Simulation summary

- Si5C in P3m1, at 4 GPa: SCAN+rVV10 volume per atom 16.0 Å³/atom
- TaVN in P-3m1: r2SCAN volume per atom 11.9 Å³/atom